When the niobium molybdenum oxide Nb₂MoO₇ in C2/c is calculated with r2SCAN+rVV10 (remark: the magnetic order is undecided), the largest atomic moment is 1.10 μB, the magnetisation is 0.20 T, the size of the spin polarisation at Fermi level is 100 % and the lead of parallel spins over the best other order is 1 meV per magnetic atom.

When K₂SrTc₂O₅F₂ in I4/mmm is calculated with HSE06 hybrid DFT, the largest atomic moment is 1.53 μB, the magnetisation is 0.00 T and the lead of parallel spins over the best other order is -395 meV per magnetic atom.

Experimentally, InSe (R3m) has a density of 5.53 g/cm³ (rhombohedral). When gamma-InSe in R3m is calculated with r2SCAN+rVV10, the density is 5.47 g/cm³, the energy above competing phases is -42 meV/atom and the cohesive energy is 3.33 eV/atom.

We ran r2SCAN+rVV10 on a (011̄1)-oriented surface of Cr-Al compound Cr₂Al in P3̄m1 and found that its work function is 4.72 eV.

We ran r2SCAN meta-GGA on K₄BN₂Cl in P1̄ and found that its net magnetic moment is 0.00 μB per atom.

When the scandium tungsten oxide Sc₂WO₅ in C2/m is calculated with r2SCAN meta-GGA, the volume is 11.6 Å³ per atom.

When the (010) surface of NaCoMn2S4 in Pmn21 is calculated with r2SCAN meta-GGA, the surface energy is 0.36 J/m².

When Mn3Ir (phase not stated) is measured, the ordered moment is 2.6 μB (for Mn). We ran r2SCAN meta-GGA on the Mn-Ir compound Mn₃Ir in P6₃/mmc and found that its largest atomic moment is 3.75 μB, its magnetisation is 0.83 T, its size of the spin polarisation at Fermi level is 33 % and its lead of parallel spins over the best other order is -333 meV per magnetic atom.